Computed values

a free-standing (110) film of 7 cation layers cut from monoclinic (P21/c) HfO2, bare | r2SCAN+rVV10 (remark: this method missed its lab check) | Δd_1,2/d_bulk (cation layers counted from the higher-vacuum-level face): -12.8 % | Δd_2,3/d_bulk (cation layers counted from the higher-vacuum-level face): 9.3 % | Δd_3,4/d_bulk (cation layers counted from the higher-vacuum-level face): -1.6 % | Δd_4,5/d_bulk (cation layers counted from the higher-vacuum-level face): -1.8 % | Δd_5,6/d_bulk (cation layers counted from the higher-vacuum-level face): 6.2 % | Δd_6,7/d_bulk (cation layers counted from the higher-vacuum-level face): -15.6 %
gas-phase dissociative electron attachment e⁻ + Zr(SiMe3)Cl3 → ZrCl3 + SiMe3⁻ | r2SCAN-D4//ωB97X-D3(BJ) (remark: not checked against measurements) | thermochemical threshold E_th(0 K): 1.58 eV